Calculated properties

With DD-PBE0 on HSE06 geometries, we obtain for the magnesium–tungsten complex (Mg_Hf–W_Hf) in baddeleyite-type HfO2 (charge +1, spin 1/2, about C1 symmetry, nucleus: W with 7 O at 1.80 to 2.24 Å, part of the defect, 3.7 Å from the atom with the most spin) (remark: transition-metal guests' couplings missed their lab check; this charge is never the stable one; the PAW potential made test molecules' isotropic parts too large; the isotropic part lacks core polarization) an isotropic ¹⁸³W hyperfine coupling a of -0.13 MHz.
Calculations on the tungsten–hydrogen complex (W_Hf–H_i) in ordered Hf0.5Zr0.5O2 (space group Pc, no. 7) (polar orthorhombic phase, Hf and Zr in alternate (001) planes, charge -2, spin 1/2, about C1 symmetry, nucleus: W with 1 H at 1.71 Å, 6 O at 2.06 to 2.29 Å and 1 Zr at 2.91 Å, part of the defect and with the most spin) with HSE06 (remark: transition-metal guests' couplings missed their lab check; much of the isotropic part may be the PAW potential's error; the PAW potential made test molecules' isotropic parts too large; the orbital term is left out, and may be large; the isotropic part lacks core polarization; in a test radical the isotropic part was over 25% off the all-electron value) yield an isotropic ¹⁸³W hyperfine coupling a of -137 MHz.